Simulation summary

ZnHgSTe (P3m1) by PBEsol+U (remark: doubtful: it includes the strain energy of another functional's geometry) → energy relative to the composition-weighted average of Zn2STe and Hg2STe in their P3m1 forms -7.246 meV per atom
Zn3HgS2Te2 (No. 156) by PBEsol (remark: doubtful: the cell and its end members may not have kept one structure) → energy relative to the composition-weighted average of Zn2STe and Hg2STe in their P3m1 forms 6.570 meV per atom